Be1 Ni1 Si1 (Pnma), without spin polarization | r2SCAN | density: 5.24 g/cm³ | cohesive energy: 4.66 eV/atom | states at Fermi level: 0.25 per eV per atom
K1 Sb1 Sn1 (P63mc) | r2SCAN+rVV10 | density: 4.31 g/cm³ | energy above competing phases: -38 meV/atom | cohesive energy: 2.82 eV/atom
K1 O6 Sr1 Ta1 Tc1 (F-43m) | r2SCAN+rVV10 | density: 6.67 g/cm³ | cohesive energy: 6.23 eV/atom
Bi1 Mn2 O5 (Pbam) | r2SCAN+U | density: 7.07 g/cm³ | energy above competing phases: -49 meV/atom; vs measured: density = 7.133 g/cm³ (pycnometry)
Cs1 O4 Rh1 Ti1 (Pmmn) | r2SCAN+rVV10 | density: 5.37 g/cm³ | energy above competing phases: 14 meV/atom | cohesive energy: 5.50 eV/atom
titanium dioxide (P21/c) | r2SCAN | density: 4.30 g/cm³ | energy above competing phases: 13 meV/atom | cohesive energy: 6.77 eV/atom; vs measured: TiO2 (phase not stated): cohesive energy = 1913 kJ/mol (standard enthalpy of atomisation at 298 K); TiO2 (rutile, P42/mnm): density = 4.17 g/cm³
Cl6 Mn1 Re1 (C2) | r2SCAN+U | density: 3.63 g/cm³
Br2 N2 O1 (P21) | r2SCAN+rVV10 | density: 2.99 g/cm³ | cohesive energy: 3.01 eV/atom
NiWTe (P21/m) | PBE | density: 10.18 g/cm³ | energy above competing phases: 140 meV/atom | cohesive energy: 5.18 eV/atom | states at Fermi level: 0.55 per eV per atom
H6 Sr2 Ti1 (P-3m1) | PBE | density: 3.45 g/cm³ | energy above competing phases: 140 meV/atom | cohesive energy: 2.84 eV/atom | states at Fermi level: 0.36 per eV per atom
KAuTe (Imma) | r2SCAN | density: 5.71 g/cm³ | energy above competing phases: 16 meV/atom
Co1 F6 Ni1 (R-3) | r2SCAN+U | density: 4.14 g/cm³